Computed values

We ran r2SCAN+rVV10 on Ga4CdP4S [R3m, #160] and found that its bulk elastic modulus is 84 GPa.